DFT results

Formula & Theory & Remark & Result \\
\hline
Pnma LaScO3(001) on Fd-3m ZnGa2O4(110) & r2SCAN+rVV10 & - & interfacial work of separation 2.55 J/m^2; shortest nearest-neighbour distance across the interface 1.85 angstrom; interfacial dipole -1.95 eV \\
LaRu$_2$ (110) on top of yttrium fluoride (010) & r2SCAN+rVV10 & this method failed a lab check: work of separation & interfacial work of separation 0.77 J/m^2 \\